Computed values

GGA-PBEsol run on cubic CuBe₄Si (F-43m) finished: magnetic moment = 0.0 μB per atom
r²SCAN+rVV10 run on hexagonal HgTaSe₂ (P-6m2) finished: magnetic moment = 0.0 μB per atom
GGA-PBEsol run on rhombohedral Zr₂B₂N (R-3m) finished: magnetic moment = 0.0 μB per atom
r2SCAN meta-GGA run on pyrochlore Gd₂Hf₂O₇ finished: magnetic moment = 0.0 μB per atom
HSE06 hybrid DFT run on orthorhombic KTmMo₂O₈ (Pbcn) (remark: 4f moments left out) finished: magnetic moment = 0.0 μB per atom
r²SCAN+rVV10 run on Mg11HgAs8 (Cc) finished: magnetic moment = 0.0 μB per atom
r2SCAN meta-GGA run on tetragonal Mg₁₃GeO₁₂ (P4/nmm) finished: magnetic moment = 0.0 μB per atom
r²SCAN+U run on orthorhombic YBiNi₂O₇ (Imma) finished: magnetic moment = 0.2 μB per atom
r2SCAN meta-GGA run on monoclinic ZnSi₂PN₅ (P2₁) finished: magnetic moment = 0.0 μB per atom
r²SCAN+rVV10 run on orthorhombic RhTe₂ (Pnnm) finished: magnetic moment = 0.0 μB per atom
HSE06+D3 run on HgSb2 (R-3m) finished: magnetic moment = 0.0 μB per atom
r2SCAN meta-GGA run on rhombohedral CdHfN₂ (R-3m) finished: magnetic moment = 0.0 μB per atom
r²SCAN+U run on orthorhombic Li₂TiO₃ (Fddd) finished: magnetic moment = 0.0 μB per atom
r2SCAN meta-GGA run on tetragonal LaMgTaO₅ (P4/nmm) finished: magnetic moment = 0.0 μB per atom
r2SCAN meta-GGA run on Zr2B3 (Cmcm) finished: magnetic moment = 0.0 μB per atom
r2SCAN meta-GGA run on ZnSb2 (Pbca) finished: magnetic moment = 0.0 μB per atom
r2SCAN meta-GGA run on hexagonal Ti₃GaC₂ (P6₃/mmc) finished: magnetic moment = 0.0 μB per atom
r2SCAN meta-GGA run on cubic K₄Ga₄Sn₁₂Ge₇ (P-43n) finished: magnetic moment = 0.0 μB per atom
r2SCAN meta-GGA run on rhombohedral Ti₃N₂S₂ (R-3m) finished: magnetic moment = 0.0 μB per atom
r2SCAN meta-GGA run on HfTa13C7 (P3) finished: magnetic moment = 0.0 μB per atom
HSE06 hybrid DFT run on PdGe2O6 (P42/mnm) finished: magnetic moment = 0.0 μB per atom
DFT-LDA run on Ir2Si (Fm-3m) finished: magnetic moment = 0.0 μB per atom
r2SCAN meta-GGA run on ErLuTe2 (R-3m) (remark: 4f moments left out) finished: magnetic moment = 0.0 μB per atom
r²SCAN+U run on monoclinic Ag₂BiNi₂V₂O₈(AsO₄) (C2/c) (remark: the magnetic order is undecided) finished: magnetic moment = 0.2 μB per atom
GGA-PBEsol run on GaHf2TaO8 (I-42m) finished: magnetic moment = 0.0 μB per atom
HSE06 hybrid DFT run on monoclinic BaB₆O₄N₄ (C2/c) finished: magnetic moment = 0.0 μB per atom
r2SCAN meta-GGA run on tetragonal Ir₂TeO₆ (P4₂/mnm) finished: magnetic moment = 0.0 μB per atom
revTPSS run on hexagonal LaRu₃B₂ (P6/mmm) finished: magnetic moment = 0.0 μB per atom
r²SCAN+rVV10 run on tetragonal HfBiSb (P4/nmm) finished: magnetic moment = 0.0 μB per atom
r²SCAN+U run on orthorhombic HfV₃O₈ (Pca2₁) (remark: the magnetic order is undecided) finished: magnetic moment = 0.2 μB per atom
r2SCAN meta-GGA run on orthorhombic AlGe₂ (Pmma) finished: magnetic moment = 0.0 μB per atom
r²SCAN+rVV10 run on rhombohedral Pt₄Ge₃SiTe₄ (R3) finished: magnetic moment = 0.0 μB per atom